Simulation summary

Within r²SCAN, cubic ruthenium [Fm-3m] (equitriaxial tensile stress state) (remark: not checked against measurements; run without spin, though a magnetic state lies lower at the highest stress; approximate; only a few wavevectors were tested) is found to have a critical true stress σ_c (phonon instability occurs first) of 21.2 GPa and a mean linear engineering strain at the first instability of 2.7 %.